## gaseous SiH3(OAc), name: (acetato)silane
ωB97M-V//ωB97X-D3(BJ) results
remark: not checked against measurements; the ion is at best metastable
adiabatic EA: -0.56 eV
vertical electron detachment energy of the anion: 1.38 eV

## gaseous Hf(vinyl)(OMe)3, name: trimethoxo(vinyl)hafnium
B2GP-PLYP-D3(BJ)//ωB97X-D3(BJ) results
remark: not checked against measurements; the ion is at best metastable
adiabatic EA: -0.60 eV
vertical electron detachment energy of the anion: 0.47 eV

## gaseous Mo(NtBu)H2, name: (tert-butylimido)dihydridomolybdenum
B2GP-PLYP-D3(BJ)//ωB97X-D3(BJ) results
remark: not checked against measurements
adiabatic EA: 0.94 eV

## gaseous Mo(C2H4), name: (ethylene)molybdenum
PBE0-D3(BJ)//ωB97X-D3(BJ) results
remark: not checked against measurements; a ground state's spin is unsure
adiabatic EA: 0.41 eV
vertical electron detachment energy of the anion: 0.39 eV

## gaseous Rh(EtCp)(C2H4)2, name: (ethylcyclopentadienyl)bis(ethylene)rhodium
B2GP-PLYP-D3(BJ)//ωB97X-D3(BJ) results
remark: not checked against measurements; the ion is at best metastable
adiabatic EA: -0.25 eV
vertical electron detachment energy of the anion: 0.45 eV

## gaseous ScEt2, name: diethylscandium
ωB97M-V//ωB97X-D3(BJ) results
remark: not checked against measurements
adiabatic EA: 0.75 eV

## gaseous GeMe(NH2), name: amido(methyl)germanium
PBE0-D3(BJ)//ωB97X-D3(BJ) results
remark: not checked against measurements; more diffuse functions might bind the anion more; the ion is at best metastable
adiabatic EA: 0.02 eV
vertical electron detachment energy of the anion: 0.27 eV

## gaseous Ni(O2CH), name: (formato)nickel
r2SCAN-D4//ωB97X-D3(BJ) results
remark: not checked against measurements; a ground state's spin is unsure
adiabatic EA: 1.06 eV
vertical electron detachment energy of the anion: 1.60 eV